First-principles data

Calculations on RuCo₃Si₈ (ruthenium cobalt silicide) in R-3m, rhombohedral (under an applied pressure of 2.5 GPa) with DFT (PBE) yield a change in volume of -1.367 %.
With DFT (PBE), we obtain for TlCuI₃ (thallium copper iodide) in P6₃/mmc, hexagonal a density of states within about 0.2 eV of the Fermi level of 0.764 states/eV per atom.